1. Mg2VPd8 (C2/m): DFT-r2SCAN ΔE_f -0.40 eV/atom
2. orthorhombic LaAg₃ (Pmmn): DFT-r2SCAN ΔE_f -0.21 eV/atom
3. monoclinic Ag₂Cl₂F (Cc): DFT-r2SCAN ΔE_f -0.80 eV/atom
4. orthorhombic VIrSi (Pnma): DFT-r2SCAN ΔE_f -0.80 eV/atom